Simulation summary

| Formula | Symmetry | System | Method | Result |
|---|---|---|---|---|
| As3Se4(0001) surface | R-3m | - | r²SCAN+D4 | specific surface energy 0.14 J m-2 |
| HfTaRe | Imma | (031) surface | DFT (r2SCAN) | vacuum work function 3.64 eV |
| Bi7ScTi16O44 | P1 | - | r²SCANh | calculated band-gap energy (incl. SOC) 3.46 eV; mass density 6.03 g/cm^3; signed distance to the hull of all other phases (positive above) 19 meV atom⁻¹ |
| Ga11Si36C36SbN12 | Cm | - | DD-RSH-CAM with spin-orbit coupling | calculated band gap 1.51 eV |